Calculated properties

| compound | space group | system | theory | migration barrier (within the (0 0 1) plane) [eV] | upper bound on the migration barrier (in all three dimensions) [eV] |
|---|---|---|---|---|---|
| wurtzite BeO | P63mc | Cu_i migration, neutral charge state, unpaired electrons: 1 | r2SCAN | 0.68 | 1.24 |